Simulation summary

## 3C-silicon carbide (space group F-43m), Pt_Si center
DFT (r2SCAN) results
remark: the spin is unsure
unpaired-electron count n_unp at a net charge of +2: 0.0
unpaired-electron count n_unp at a net charge of +1: 1
unpaired-electron count n_unp at a net charge of -1: 3
Pt local moment for q = +1 (PAW sphere): 0.30 Bohr magnetons
Pt local moment for q = -1 (PAW sphere): 0.91 Bohr magnetons

## rutile tin dioxide (space group P42/mnm), Ge_Sn center
DFT (r2SCAN) results
unpaired-electron count n_unp at a net charge of +1: 1
unpaired-electron count n_unp at a net charge of 0: 0.0

## B-tantalum pentoxide, Cr_i center
DFT (r2SCAN) results
remark: a lower state may be missing
unpaired-electron count n_unp at a net charge of +6: 0.0
unpaired-electron count n_unp at a net charge of +5: 1
unpaired-electron count n_unp at a net charge of +4: 2
unpaired-electron count n_unp at a net charge of +3: 3
unpaired-electron count n_unp at a net charge of +2: 2
unpaired-electron count n_unp at a net charge of +1: 1

## CuAu-I GaAlAs2, Ge_Ga center, atomically ordered alloy
DFT (r2SCAN) results
unpaired-electron count n_unp at a net charge of +1: 0.0
unpaired-electron count n_unp at a net charge of 0: 1

## ferroelectric LiTaO3 (space group R3c), Mg on Li's site
DFT (r2SCAN) results
unpaired-electron count n_unp at a net charge of +1: 0.0
unpaired-electron count n_unp at a net charge of 0: 1

## 2H-MoS2 (space group P63/mmc), C on Mo's site
r²SCAN+rVV10 results
remark: the spin is unsure
unpaired-electron count n_unp at a net charge of -1: 1
unpaired-electron count n_unp at a net charge of -2: 0.0
C local moment for q = -1 (PAW sphere): 0.01 Bohr magnetons

## low quartz (silica), Ag_Si center
DFT (r2SCAN) results
remark: the spin is unsure
unpaired-electron count n_unp at a net charge of +2: 3
unpaired-electron count n_unp at a net charge of 0: 1
unpaired-electron count n_unp at a net charge of -1: 0.0
unpaired-electron count n_unp at a net charge of -2: 1
unpaired-electron count n_unp at a net charge of -3: 0.0
Ag local moment for q = +2 (PAW sphere): 0.44 Bohr magnetons

## InAl7N8 (space group Cm), La_Al center, chemically ordered alloy, 2a site, 4 N neighbors, mean bond length 1.91 Å
DFT (r2SCAN) results
unpaired-electron count n_unp at a net charge of +1: 1
unpaired-electron count n_unp at a net charge of 0: 0.0
La local moment for q = +1 (PAW sphere): 0.06 Bohr magnetons